First-principles data

Calculations on Cr3NbS8 (chromium niobium sulfide) in #166 with r2SCAN + SOC yield a MAE density of 0.0032 MJ/m³ and an anisotropy energy E_ani of 0.0015 meV per magnetic atom.
With r2SCAN + SOC, we obtain for Cs2TlMoCl6 in Fm-3m a MAE density of -0.0044 MJ/m³ and an anisotropy energy E_ani of -0.0089 meV per magnetic atom.
Calculations on intermetallic Fe6CoPt in #166 with r2SCAN + SOC yield a MAE density of -1.83 MJ/m³ and an anisotropy energy E_ani of -0.16 meV per magnetic atom.
Calculations on V6AuSn in Pm-3 with r2SCAN + SOC yield a MAE density of -0.58 MJ/m³ and an anisotropy energy E_ani of -0.073 meV per magnetic atom.
With r2SCAN + SOC, we obtain for CsCeCrO4 in Imma a MAE density of 0.017 MJ/m³ and an anisotropy energy E_ani of 0.012 meV per magnetic atom.
With r2SCAN + SOC, we obtain for Hf2Co3Sn2 in R3m a MAE density of 0.17 MJ/m³ and an anisotropy energy E_ani of 0.041 meV per magnetic atom.
With r2SCAN + SOC, we obtain for CrNbO4 (chromium niobium oxide) in #12 a MAE density of 0.097 MJ/m³ and an anisotropy energy E_ani of 0.046 meV per magnetic atom.
Calculations on CuFeS2 (copper iron sulfide) in #122 with r2SCAN + SOC yield a MAE density of 0.20 MJ/m³ and an anisotropy energy E_ani of 0.089 meV per magnetic atom.